First-principles data

[DFT (LDA)] α-tin monoxide (P4/nmm, no. 129), atomically thin sheet, 2L: E_vac − E_VBM = 4.65 eV; vs experiment: SnO (P4/nmm): ionisation energy 4.65 eV (film, p-type, measured in air, photoelectron spectroscopy in air)
[DFT-PBEsol] theta-alumina (001), 21.9 Å thin film: E_vac − E_VBM = 6.65 eV
[DFT-PBEsol] Si5C (I-4m2), (100) surface, 7.1 Å film, hydrogen-capped: E_vac − E_VBM = 4.03 eV
[r2SCAN+D4] magnesium cadmium sulfide MgCdS₂ (P3m1, no. 156), (112̄0)-oriented surface, 8.1 Å thin film: E_vac − E_VBM = 6.60 eV
[DFT (LDA)] cadmium zinc oxide CdZnO₂ (Cm, no. 8), (010)-oriented surface, 6.8 Å thin film: E_vac − E_VBM = 6.16 eV
[DFT-PBE] tantalum pentoxide (010) (Cmmm, no. 65), 13.0 Å thin film: E_vac − E_VBM = 5.53 eV
[revPBE+D3] tetradymite-type Sb₂SeTe₂ (R3̄m, no. 166), atomically thin sheet, 1 monolayer: E_vac − E_VBM = 4.87 eV
[DFT (LDA)] AgBiOTe (100) (P4/nmm, no. 129), 8.1 Å thin film: E_vac − E_VBM = 4.28 eV